crystal & symmetry & case & method & remark & highest zone-center phonon [cm-1] \\
\hline
orthorhombic LaAu & Cmcm & -0.5% isotropic strain within the (001) plane & PBEsol & without LO-TO splitting & 124 \\
Zn2SeTe & R3m & +1% uniaxial strain along [0001] & CHGNet 0.3.0 (machine-learned potential) & without LO-TO splitting & 168 \\